Simulation summary

loss of one H atom from adsorbed CHCHCHCCH to the Ru(10-11) surface, leaving CHCCHCHC* and H* | harmonic transition-state theory on rev-vdW-DF2 (remark: this method missed its lab check on barriers) | log10(k1/s⁻¹), forward step, T = 200 °C: 10.4 | log10(k1/s⁻¹), forward step, T = 300 °C: 10.9 | log10(k1/s⁻¹), forward step, T = 400 °C: 11.3 | log10 kb (s⁻¹ per site, unit coverages) at 300 °C: 6.6
reaction Rh(hfac)* + H* → Rh* + Hhfac* on Rh(211), Hhfac: hexafluoroacetylacetone (enol), hfac: hexafluoroacetylacetonate | harmonic transition-state theory on r2SCAN+rVV10//rev-vdW-DF2 (remark: the same calculation in rev-vdW-DF2 missed its lab check on barriers; the saddle is only one stage's, and another may be higher; DFT didn't follow the whole path; the slab's lower magnetic state isn't used) | log₁₀(k1/s⁻¹), forward step, per site with θ = 1 for each adsorbed reactant, T = 200 °C: 1.7 | log₁₀(k1/s⁻¹), forward step, per site with θ = 1 for each adsorbed reactant, T = 300 °C: 3.7 | log₁₀(k1/s⁻¹), forward step, per site with θ = 1 for each adsorbed reactant, T = 400 °C: 5.2 | log10 kb (s⁻¹ per site, unit coverages) at 300 °C: 6.8